Relaxed structures from a DFT study of interstitial Al in MgZn3Se4 (P-43m)

They can include metastable forms and reference structures, such as a clean host or a free molecule. Learned potentials proposed many of the starting structures, and made any amorphous part.

A periodic cell (AlMg6Se24Zn18, charge +1), relaxed in HSE06 with forces of up to 0.11 eV/Å left:
49
Lattice="-5.7376 -5.7376 5.7376 -5.7376 5.7376 5.7376 -5.7376 0 -11.4751" pbc="T T T"
Se -7.294 1.399 -7.123
Zn -8.742 -2.924 -5.675
Mg -5.865 -0.128 -5.697
Zn -8.816 2.732 -5.733
Se -4.306 1.264 -4.25
Se -10.15 -4.3 -4.206
Se -7.303 -1.563 -4.213
Se -13.035 -1.535 -4.16
Se -10.132 1.358 -4.2
Zn -11.573 -2.918 -2.763
Zn -2.931 -0.169 -2.772
Zn -8.599 0.009 -2.848
Zn -11.576 2.799 -2.839
Se -7.095 1.577 -1.613
Se -13.096 1.45 -1.452
Se -4.383 -1.57 -1.394
Se -10.007 -1.481 -1.418
Se -10.125 4.178 -1.412
Zn -8.57 -3.154 -0.092
Zn -8.602 2.823 -0.056
Mg -11.737 -0.031 0.007
Mg -5.825 0.012 -0.04
Mg -0.104 -0.051 0.057
Zn -9.822 -1.326 1.271
Se -10.013 1.399 1.435
Se -13.235 -1.531 1.462
Se -7.256 -1.51 1.472
Se -1.553 -1.511 1.529
Se -4.375 1.347 1.544
Se -7.28 4.169 1.51
Al -11.351 -2.654 2.625
Zn -14.558 -0.073 2.909
Zn -2.948 -0.082 2.948
Zn -11.51 2.799 2.855
Zn -5.8 2.805 2.905
Zn -5.828 -2.956 2.961
Zn -8.616 0.026 3.122
Se -12.932 1.28 4.199
Se -7.322 -4.347 4.324
Se -4.384 -1.525 4.33
Se -4.396 4.218 4.321
Se -7.228 1.47 4.414
Se -10.049 -1.551 4.459
Mg -11.563 -0.073 5.847
Mg -5.84 -0.109 5.829
Zn -8.71 2.83 5.846
Zn -8.658 -3.007 5.9
Se -10.118 1.416 7.269
Zn -8.732 -0.068 8.662

A periodic cell (AlMg6Se24Zn18, net moment 1 μB), relaxed in HSE06 with forces of up to 0.10 eV/Å left:
49
Lattice="-5.7376 -5.7376 5.7376 -5.7376 5.7376 5.7376 -5.7376 0 -11.4751" pbc="T T T"
Se -7.143 1.386 -7.39
Se -10.001 4.275 -7.174
Zn -8.556 -2.668 -5.884
Zn -8.669 2.604 -5.931
Mg -5.642 0.066 -5.825
Mg -11.364 -5.656 -5.669
Se -10.162 -3.794 -4.366
Se -7.154 -1.335 -4.313
Se -10.045 1.388 -4.309
Se -12.848 4.248 -4.333
Zn -5.584 -2.657 -2.903
Zn -2.654 0.004 -2.872
Zn -11.537 2.734 -2.894
Zn -11.586 -2.595 -2.766
Zn -8.633 -0.003 -2.846
Zn -5.547 2.584 -2.811
Se -4.132 -1.335 -1.457
Se -13.039 1.448 -1.484
Se -7.177 1.388 -1.429
Se -10.072 4.009 -1.389
Se -7.114 -3.809 -1.327
Se -10.145 -1.233 -1.336
Mg -5.71 -0.032 0.03
Zn -8.724 -2.614 0.091
Zn -8.565 2.749 0.081
Mg -11.788 0.096 0.297
Se -12.638 -2.17 1.166
Se -9.809 -4.37 1.421
Se -4.255 1.498 1.412
Se -7.118 4.259 1.4
Se -7.207 -1.374 1.548
Se -10.016 1.463 1.546
Al -13.734 1.215 2.244
Zn -14.166 -1.082 2.684
Zn -2.823 -0.008 2.684
Zn -5.724 -2.832 2.848
Zn -8.607 0.045 2.944
Zn -5.694 2.882 2.853
Se -4.259 -1.345 4.139
Se -10.052 -1.467 4.242
Se -7.111 -4.229 4.311
Se -7.167 1.505 4.271
Mg -11.534 0.08 5.625
Zn -8.609 -2.834 5.704
Mg -5.763 -0.035 5.694
Zn -8.568 2.889 5.712
Se -10.061 1.514 7.128
Se -7.308 -1.364 7.176
Zn -8.721 0.054 8.567

A periodic cell (AlMg6Se24Zn18, charge -1), relaxed in HSE06 with forces of up to 0.12 eV/Å left:
49
Lattice="-5.7376 -5.7376 5.7376 -5.7376 5.7376 5.7376 -5.7376 0 -11.4751" pbc="T T T"
Se -7.236 1.411 -7.401
Se -9.876 -1.563 -7.185
Mg -5.673 0.107 -5.919
Zn -8.72 2.651 -5.939
Mg -11.386 -5.662 -5.672
Zn -8.082 -3.309 -5.328
Se -7.149 -1.228 -4.354
Se -10.094 1.374 -4.367
Se -10.072 -4.199 -4.047
Zn -5.472 -2.414 -3.015
Zn -11.595 2.737 -2.997
Zn -5.616 2.714 -2.98
Zn -8.67 0.038 -2.868
Zn -2.625 0.099 -2.928
Zn -11.568 -2.691 -2.844
Zn -8.123 4.604 -2.358
Se -13.072 1.37 -1.656
Se -4.041 -1.236 -1.464
Se -7.193 1.472 -1.484
Se -10.198 -1.211 -1.393
Se -10.227 3.925 -1.359
Se -6.94 -3.366 -1.27
Mg -5.75 -0.017 -0.033
Zn -8.768 -2.494 0.095
Zn -8.603 2.756 0.099
Mg -11.794 0.185 0.209
Se -12.867 -1.937 1.186
Se -9.836 -4.311 1.338
Se -7.139 4.312 1.329
Se -4.289 1.468 1.407
Se -7.197 -1.33 1.575
Se -10.017 1.481 1.577
Al -13.387 1.084 2.547
Zn -5.618 -2.794 2.83
Zn -2.943 -0.1 2.791
Zn -5.745 2.89 2.793
Zn -8.608 0.054 2.982
Se -10.072 -1.485 4.22
Se -4.328 4.283 4.235
Se -7.076 -4.188 4.269
Se -7.17 1.522 4.278
Mg -11.797 0.106 5.301
Mg -5.718 -0.115 5.58
Zn -8.629 -2.873 5.685
Zn -8.624 2.858 5.727
Se -10.182 1.43 6.991
Se -7.279 -1.407 7.115
Se -7.191 4.275 7.121
Zn -8.804 0.002 8.43

A periodic cell (AlMg6Se24Zn18, charge -3), relaxed in HSE06 with forces of up to 0.17 eV/Å left:
49
Lattice="-5.7376 -5.7376 5.7376 -5.7376 5.7376 5.7376 -5.7376 0 -11.4751" pbc="T T T"
Se -9.904 -1.405 -7.279
Se -7.151 1.409 -7.216
Mg -5.545 0.001 -5.901
Zn -8.144 -2.67 -5.794
Zn -8.603 2.717 -5.753
Mg -11.529 -0.511 -5.505
Al -9.383 -4.466 -4.916
Se -11.479 -3.313 -4.784
Se -9.941 1.237 -4.366
Se -12.831 4.245 -4.349
Se -6.867 -1.279 -4.198
Zn -11.208 2.87 -3.089
Zn -2.788 -0.143 -3.002
Zn -8.528 -0.046 -2.876
Zn -11.967 -2.384 -2.672
Zn -14.952 0.731 -1.716
Se -12.54 1.603 -1.589
Se -4.113 -1.593 -1.481
Se -9.936 -1.513 -1.486
Se -7.082 1.4 -1.498
Se -9.82 4.183 -1.51
Zn -8.463 -2.935 -0.084
Mg -5.604 -0.099 -0.094
Mg -11.41 -0.006 -0.044
Zn -8.5 2.773 -0.018
Se -4.173 1.378 1.344
Se -9.87 -4.334 1.36
Se -12.769 -1.65 1.357
Se -7.189 -1.415 1.387
Se -9.935 1.406 1.46
Se -7.064 4.095 1.451
Zn -14.354 -0.112 2.628
Zn -11.316 -2.953 2.816
Zn -2.782 -0.026 2.78
Zn -5.742 -2.794 2.856
Zn -8.617 -0.082 2.907
Zn -5.709 2.503 2.902
Zn -11.393 2.798 2.881
Se -7.308 -4.285 4.065
Se -12.824 1.347 4.238
Se -9.933 -1.578 4.31
Se -4.401 3.909 4.289
Se -7.157 1.181 4.385
Mg -11.342 -0.052 5.798
Zn -8.5 2.695 5.824
Zn -8.304 -2.799 6.003
Se -10.034 1.493 7.324
Se -7.754 -0.921 7.543
Mg -11.508 -0.035 11.235

A periodic cell (AlMg6Se24Zn18, charge -2, net moment 1 μB), relaxed in HSE06 with forces of up to 0.11 eV/Å left:
49
Lattice="-5.7376 -5.7376 5.7376 -5.7376 5.7376 5.7376 -5.7376 0 -11.4751" pbc="T T T"
Se -7.251 1.428 -7.393
Se -9.885 -1.555 -7.223
Mg -5.677 0.129 -5.911
Zn -8.669 2.68 -5.872
Mg -11.396 -5.66 -5.663
Zn -7.958 -3.353 -5.308
Se -7.148 -1.216 -4.367
Se -10.081 1.374 -4.357
Se -10.146 -4.057 -4.162
Zn -5.505 -2.471 -3.042
Zn -11.605 2.758 -3.017
Zn -8.673 -0.006 -2.863
Zn -2.64 0.089 -2.885
Zn -5.613 2.701 -2.933
Zn -11.594 -2.656 -2.816
Zn -7.983 4.581 -2.167
Se -13.065 1.361 -1.703
Se -4.079 -1.274 -1.471
Se -7.168 1.388 -1.504
Se -10.207 -1.212 -1.37
Se -10.288 4 -1.424
Se -6.978 -3.451 -1.33
Zn -8.488 2.936 -0.055
Mg -5.74 -0.042 -0.018
Zn -8.745 -2.53 0.068
Mg -11.788 0.229 0.235
Se -12.791 -1.919 1.214
Se -9.822 -4.324 1.353
Se -4.292 1.486 1.404
Se -9.943 1.563 1.473
Se -7.091 4.298 1.486
Se -7.206 -1.344 1.559
Al -13.6 0.997 2.509
Zn -5.634 -2.799 2.818
Zn -2.946 -0.081 2.778
Zn -8.63 0.092 2.92
Zn -5.715 2.865 2.888
Se -10.028 -1.473 4.21
Se -7.077 -4.184 4.288
Se -7.179 1.484 4.306
Se -4.291 4.288 4.289
Mg -11.883 -0.02 5.29
Mg -5.698 -0.132 5.597
Zn -8.617 -2.853 5.683
Zn -8.659 2.838 5.72
Se -10.228 1.414 6.971
Se -7.295 -1.384 7.126
Se -7.225 4.275 7.093
Zn -8.838 0.019 8.423

A periodic cell (AlMg6Se24Zn18, charge +3), relaxed in DD-RSH-CAM:
49
Lattice="-5.7376 -5.7376 5.7376 -5.7376 5.7376 5.7376 -5.7376 0 -11.4751" pbc="T T T"
Se -7.171 1.386 -7.221
Zn -8.596 -2.678 -5.728
Mg -5.722 -0.01 -5.707
Zn -8.594 2.653 -5.734
Se -9.96 -4.366 -4.334
Se -7.14 -1.472 -4.252
Se -10.009 1.387 -4.239
Zn -11.286 3.028 -3.026
Zn -8.525 -0.022 -2.859
Zn -2.891 -0.017 -2.857
Zn -11.625 -2.719 -2.704
Zn -5.511 2.675 -2.678
Se -9.923 -1.526 -1.496
Se -7.141 -4.258 -1.436
Se -15.69 -1.4 -1.366
Se -4.28 -1.448 -1.45
Se -12.964 1.372 -1.38
Se -7.192 1.465 -1.45
Se -10.005 4.249 -1.4
Zn -8.535 -2.883 0.043
Al -14.33 -0.008 0.009
Mg -11.218 -0.019 0.003
Mg -5.726 -0.01 0.01
Mg -0.229 -0.017 0.014
Zn -8.555 2.861 0.04
Se -9.989 -4.288 1.428
Se -12.969 -1.404 1.383
Se -7.172 -1.45 1.469
Se -9.946 1.473 1.498
Se -4.26 1.463 1.468
Se -7.189 4.314 1.47
Zn -5.941 2.672 2.694
Zn -5.766 -2.882 2.87
Zn -8.56 -0.019 2.877
Zn -2.921 -0.022 2.877
Zn -11.42 2.856 2.885
Zn -14.306 -0.001 3.084
Se -7.242 -4.263 4.257
Se -4.31 -1.469 4.269
Se -10 -1.423 4.29
Se -7.199 1.448 4.33
Zn -8.634 -2.877 5.717
Mg -5.727 -0.008 5.728
Zn -8.654 2.854 5.71
Mg -11.462 -0.004 5.751
Se -7.18 -1.49 7.156
Se -10.041 1.479 7.195
Se -7.263 4.212 7.25
Zn -8.606 0.005 8.41

A periodic cell (AlMg6Se24Zn18, charge +2, net moment 1 μB), relaxed in DD-RSH-CAM with forces of up to 0.11 eV/Å left:
49
Lattice="-5.7376 -5.7376 5.7376 -5.7376 5.7376 5.7376 -5.7376 0 -11.4751" pbc="T T T"
Se -7.285 1.381 -7.122
Zn -8.762 -2.9 -5.683
Mg -5.864 -0.107 -5.69
Zn -8.757 2.736 -5.717
Mg -11.551 -0.092 -5.631
Se -10.123 -4.322 -4.205
Se -7.292 -1.559 -4.217
Se -10.108 1.381 -4.19
Se -4.348 1.365 -4.231
Zn -11.574 2.836 -2.854
Zn -11.597 -2.952 -2.789
Zn -2.933 -0.134 -2.769
Zn -8.631 -0.027 -2.848
Se -13.14 1.498 -1.502
Se -7.14 1.506 -1.544
Se -4.388 -1.563 -1.416
Se -10.052 -1.494 -1.362
Se -10.118 4.193 -1.393
Zn -8.544 -3.149 -0.1
Mg -11.777 0.047 -0.093
Mg -5.798 -0.025 -0.009
Zn -8.63 2.819 -0.022
Mg -0.093 -0.05 0.057
Zn -9.82 -1.27 1.247
Se -10.048 1.327 1.439
Se -13.053 -1.546 1.486
Se -7.289 -1.511 1.477
Se -1.553 -1.489 1.51
Se -4.386 1.367 1.528
Se -7.295 4.18 1.514
Al -11.458 -2.824 2.785
Zn -14.516 -0.093 2.905
Zn -2.958 -0.072 2.935
Zn -11.536 2.792 2.875
Zn -5.782 2.828 2.92
Zn -5.814 -2.975 2.96
Zn -8.549 0.063 3.131
Se -12.924 1.258 4.213
Se -7.305 -4.354 4.322
Se -10.075 -1.565 4.34
Se -4.407 -1.505 4.318
Se -7.197 1.488 4.444
Se -4.366 4.226 4.354
Mg -11.562 -0.11 5.828
Zn -8.717 2.839 5.846
Zn -8.654 -3.014 5.865
Se -10.137 1.395 7.231
Se -7.294 -1.532 7.279
Zn -8.744 -0.076 8.633

A periodic cell (AlMg6Se24Zn18, charge +1), relaxed in DD-RSH-CAM with forces of up to 0.15 eV/Å left:
49
Lattice="-5.7376 -5.7376 5.7376 -5.7376 5.7376 5.7376 -5.7376 0 -11.4751" pbc="T T T"
Zn -8.685 -0.078 -8.526
Se -7.284 1.393 -7.115
Zn -8.745 -2.921 -5.673
Mg -5.865 -0.13 -5.693
Zn -8.816 2.73 -5.731
Se -10.156 -4.305 -4.21
Se -7.3 -1.559 -4.213
Se -13.029 -1.531 -4.165
Se -10.134 1.348 -4.2
Se -4.323 1.265 -4.249
Zn -11.569 -2.915 -2.759
Zn -2.936 -0.166 -2.774
Zn -8.593 0.015 -2.838
Zn -11.574 2.8 -2.841
Se -7.073 1.59 -1.625
Se -13.096 1.451 -1.451
Se -4.394 -1.563 -1.387
Se -10.009 -1.474 -1.402
Se -10.13 4.18 -1.403
Zn -8.563 -3.171 -0.097
Zn -8.597 2.815 -0.061
Mg -11.751 -0.03 0.005
Mg -5.831 0.017 -0.046
Mg -0.104 -0.049 0.055
Zn -9.819 -1.32 1.265
Se -10.014 1.381 1.427
Se -13.223 -1.542 1.469
Se -7.263 -1.499 1.459
Se -1.546 -1.503 1.523
Se -4.385 1.338 1.536
Se -7.279 4.173 1.503
Al -11.348 -2.655 2.625
Zn -14.558 -0.076 2.908
Zn -11.504 2.795 2.851
Zn -5.798 2.807 2.903
Zn -5.836 -2.95 2.955
Zn -8.611 0.03 3.139
Se -12.915 1.264 4.194
Se -7.318 -4.351 4.326
Se -4.393 -1.519 4.333
Se -4.401 4.226 4.328
Se -7.213 1.473 4.429
Se -10.065 -1.556 4.458
Mg -11.562 -0.079 5.847
Mg -5.837 -0.11 5.832
Zn -8.712 2.833 5.849
Zn -8.661 -3.008 5.898
Se -10.129 1.413 7.262
Zn -8.735 -0.065 8.658

A periodic cell (AlMg6Se24Zn18, net moment 1 μB), relaxed in DD-RSH-CAM with forces of up to 0.11 eV/Å left:
49
Lattice="-5.7376 -5.7376 5.7376 -5.7376 5.7376 5.7376 -5.7376 0 -11.4751" pbc="T T T"
Se -7.132 1.375 -7.392
Zn -8.556 -2.664 -5.883
Zn -8.666 2.599 -5.938
Mg -5.644 0.07 -5.822
Mg -11.36 -5.65 -5.664
Se -10.156 -3.807 -4.36
Se -7.148 -1.326 -4.319
Se -10.049 1.387 -4.313
Se -12.834 4.253 -4.339
Zn -5.585 -2.653 -2.902
Zn -2.65 0.004 -2.872
Zn -11.539 2.732 -2.889
Zn -11.58 -2.594 -2.764
Zn -8.633 -0.002 -2.846
Zn -5.54 2.579 -2.814
Se -13.039 1.439 -1.475
Se -15.743 -1.453 -1.423
Se -4.136 -1.327 -1.447
Se -7.173 1.386 -1.425
Se -10.085 4.02 -1.376
Se -7.121 -3.822 -1.333
Se -10.154 -1.219 -1.327
Mg -5.712 -0.031 0.031
Zn -8.727 -2.615 0.085
Zn -8.569 2.747 0.084
Mg -11.79 0.097 0.298
Se -12.626 -2.169 1.154
Se -9.806 -4.381 1.411
Se -4.263 1.495 1.407
Se -7.112 4.264 1.388
Se -7.202 -1.371 1.542
Se -10.026 1.455 1.546
Al -13.73 1.218 2.241
Zn -14.167 -1.101 2.687
Zn -2.823 -0.008 2.68
Zn -5.724 -2.835 2.848
Zn -8.606 0.046 2.945
Zn -5.693 2.887 2.855
Se -4.268 -1.337 4.143
Se -10.065 -1.457 4.246
Se -7.105 -4.235 4.32
Se -7.159 1.501 4.276
Mg -11.539 0.085 5.621
Zn -8.612 -2.832 5.701
Mg -5.763 -0.034 5.697
Zn -8.567 2.889 5.714
Se -10.067 1.507 7.119
Se -7.303 -1.362 7.17
Zn -8.723 0.054 8.566

A periodic cell (AlMg6Se24Zn18, charge -1), relaxed in DD-RSH-CAM with forces of up to 0.13 eV/Å left:
49
Lattice="-5.7376 -5.7376 5.7376 -5.7376 5.7376 5.7376 -5.7376 0 -11.4751" pbc="T T T"
Se -7.229 1.411 -7.411
Se -9.87 -1.578 -7.164
Zn -8.724 2.65 -5.951
Mg -5.677 0.114 -5.929
Mg -11.381 -5.659 -5.66
Zn -8.127 -3.264 -5.354
Se -7.149 -1.204 -4.36
Se -10.1 1.381 -4.373
Se -10.068 -4.218 -4.03
Zn -5.478 -2.411 -3.025
Zn -11.603 2.736 -2.993
Zn -5.604 2.701 -2.988
Zn -8.676 0.045 -2.867
Zn -2.604 0.108 -2.93
Zn -11.558 -2.682 -2.841
Zn -8.135 4.579 -2.375
Se -13.085 1.362 -1.65
Se -4.036 -1.221 -1.475
Se -7.19 1.473 -1.486
Se -10.202 -1.197 -1.378
Se -6.957 -3.371 -1.282
Se -10.24 3.925 -1.346
Mg -5.747 -0.016 -0.038
Zn -8.77 -2.492 0.101
Zn -8.61 2.745 0.108
Mg -11.806 0.194 0.218
Se -12.857 -1.945 1.172
Se -9.832 -4.331 1.326
Se -7.141 4.315 1.317
Se -4.296 1.455 1.418
Se -7.183 -1.32 1.579
Se -10.017 1.466 1.59
Al -13.378 1.082 2.539
Zn -5.614 -2.804 2.832
Zn -2.939 -0.11 2.796
Zn -5.746 2.9 2.791
Zn -8.601 0.051 2.998
Se -10.083 -1.485 4.226
Se -4.336 4.293 4.247
Se -7.063 -4.188 4.291
Se -7.152 1.518 4.283
Mg -11.794 0.12 5.304
Mg -5.712 -0.117 5.584
Zn -8.636 -2.879 5.689
Zn -8.624 2.862 5.716
Se -10.172 1.424 6.987
Se -7.271 -1.41 7.101
Se -7.186 4.276 7.114
Zn -8.802 -0.01 8.428

A periodic cell (AlMg6Se24Zn18, charge -2, net moment 1 μB), relaxed in DD-RSH-CAM:
49
Lattice="-5.7376 -5.7376 5.7376 -5.7376 5.7376 5.7376 -5.7376 0 -11.4751" pbc="T T T"
Se -7.238 1.425 -7.405
Se -9.865 -1.566 -7.197
Mg -5.657 0.144 -5.929
Zn -8.666 2.677 -5.881
Mg -11.386 -5.652 -5.643
Zn -8.044 -3.249 -5.386
Se -7.139 -1.172 -4.371
Se -10.082 1.38 -4.364
Se -10.162 -4.025 -4.161
Zn -5.521 -2.481 -3.061
Zn -11.608 2.754 -3.016
Zn -8.676 0.01 -2.852
Zn -2.619 0.08 -2.883
Zn -5.594 2.681 -2.926
Zn -11.6 -2.621 -2.799
Zn -8.013 4.582 -2.246
Se -13.073 1.345 -1.702
Se -4.079 -1.276 -1.481
Se -7.162 1.392 -1.482
Se -7.007 -3.46 -1.355
Se -15.768 -1.436 -1.434
Se -10.288 3.979 -1.403
Se -10.208 -1.185 -1.347
Mg -5.734 -0.053 -0.018
Zn -8.494 2.911 -0.017
Zn -8.738 -2.52 0.074
Mg -11.819 0.248 0.261
Se -12.76 -1.954 1.195
Se -9.8 -4.336 1.35
Se -4.3 1.466 1.424
Se -9.933 1.539 1.491
Se -7.079 4.291 1.471
Se -7.183 -1.342 1.58
Al -13.612 1.026 2.462
Zn -5.622 -2.82 2.83
Zn -2.933 -0.095 2.778
Zn -8.621 0.077 2.947
Zn -5.712 2.868 2.899
Se -10.029 -1.485 4.225
Se -7.068 -4.195 4.307
Se -7.156 1.47 4.318
Mg -11.903 -0.024 5.265
Mg -5.693 -0.142 5.612
Zn -8.622 -2.866 5.697
Zn -8.658 2.832 5.71
Se -10.239 1.406 6.952
Se -7.304 -1.38 7.121
Se -7.212 4.271 7.083
Zn -8.853 0.02 8.418

A periodic cell (AlMg6Se24Zn18, charge -3), relaxed in DD-RSH-CAM:
49
Lattice="-5.7376 -5.7376 5.7376 -5.7376 5.7376 5.7376 -5.7376 0 -11.4751" pbc="T T T"
Se -9.899 -1.391 -7.284
Se -7.138 1.4 -7.207
Mg -5.535 0.008 -5.897
Zn -8.148 -2.659 -5.81
Zn -8.604 2.728 -5.76
Mg -11.529 -0.511 -5.502
Al -9.409 -4.468 -4.928
Se -11.481 -3.284 -4.772
Se -9.944 1.235 -4.379
Se -12.83 4.249 -4.353
Se -6.861 -1.274 -4.209
Zn -11.205 2.88 -3.095
Zn -2.805 -0.157 -3.008
Zn -8.53 -0.048 -2.883
Zn -11.97 -2.371 -2.653
Zn -14.93 0.702 -1.757
Se -12.528 1.593 -1.585
Se -4.12 -1.609 -1.475
Se -9.934 -1.504 -1.474
Se -7.083 1.396 -1.497
Se -9.821 4.186 -1.498
Zn -8.456 -2.941 -0.09
Mg -5.6 -0.103 -0.103
Mg -11.405 -0.003 -0.032
Zn -8.502 2.764 -0.014
Se -4.176 1.374 1.323
Se -9.868 -4.333 1.356
Se -12.771 -1.638 1.363
Se -7.179 -1.411 1.373
Se -7.062 4.095 1.447
Se -9.934 1.396 1.469
Zn -14.357 -0.097 2.644
Zn -11.316 -2.954 2.821
Zn -2.774 -0.013 2.772
Zn -5.756 -2.785 2.878
Zn -8.612 -0.093 2.913
Zn -5.714 2.498 2.887
Zn -11.405 2.789 2.877
Se -7.318 -4.307 4.057
Se -12.814 1.324 4.248
Se -9.936 -1.583 4.327
Se -4.417 3.918 4.283
Se -7.147 1.177 4.389
Mg -11.336 -0.058 5.81
Zn -8.499 2.686 5.83
Zn -8.288 -2.804 5.999
Se -10.059 1.507 7.325
Se -7.751 -0.907 7.551
Mg -11.51 -0.026 11.245

A periodic cell (AlMg6Se24Zn18, charge +2, atomic moments summing to 0.6 μB), relaxed in r2SCAN:
49
Lattice="-5.7376 -5.7376 5.7376 -5.7376 5.7376 5.7376 -5.7376 0 -11.4751" pbc="T T T"
Se -7.289 1.389 -7.161
Zn -8.625 2.865 -5.74
Zn -8.701 -2.949 -5.629
Mg -5.818 -0.035 -5.648
Se -10.104 1.44 -4.284
Se -10.084 -4.363 -4.215
Se -7.299 -1.534 -4.238
Se -4.325 1.434 -4.226
Zn -2.915 -0.031 -2.873
Zn -11.507 -2.995 -2.773
Zn -8.686 -0.09 -2.817
Zn -5.806 2.796 -2.824
Zn -11.408 2.901 -2.629
Se -4.408 -1.443 -1.505
Se -7.306 1.417 -1.455
Se -7.258 -4.31 -1.423
Se -10.084 -1.535 -1.431
Se -12.989 1.39 -1.381
Se -10.002 4.274 -1.329
Zn -8.666 -2.924 0.038
Mg -5.855 -0.031 0.034
Mg -11.495 -0.11 0.107
Zn -8.645 2.765 0.085
Se -13.022 -1.537 1.531
Se -7.278 -1.512 1.517
Se -10.057 1.4 1.548
Se -4.356 1.379 1.525
Se -7.268 4.19 1.536
Zn -5.889 -2.925 2.928
Zn -8.696 -0.096 2.931
Zn -14.377 -0.041 2.918
Zn -2.957 -0.036 2.927
Zn -11.566 2.797 2.882
Zn -5.746 2.855 2.885
Se -4.264 -1.633 4.232
Se -7.281 -4.351 4.325
Se -10.075 -1.549 4.329
Se -7.217 1.44 4.34
Zn -8.868 2.91 5.636
Mg -5.709 -0.261 5.682
Mg -11.59 -0.113 5.745
Mg -5.746 5.688 5.719
Zn -8.738 -3.001 5.757
Zn -7 1.702 6.974
Se -7.258 -1.628 7.229
Se -10.118 1.405 7.232
Se -7.244 4.219 7.216
Al -8.522 0.028 8.497
Se -9.943 -1.415 9.928
